Calculated properties

Cu5Si (#4) by DFT-r2SCAN -> volume per atom 11.7 Å^3/atom
HfNiO3 (#161) by DFT-PBEsol -> magnetization M 0.00 Bohr magnetons per atom